DFT results

Crystal  Space group  Method  Volumetric mass density [g/cc]  Mean nearest-neighbour distance [angstrom]  Lattice parameter along the a axis [angstrom]  b-axis lattice constant [angstrom]  Unit-cell parameter c [angstrom]  β (conventional cell) [degrees]
W4TeS3Se4  Pm  r²SCAN+rVV10  8.590  2.475  5.673  3.284  13.23  90.92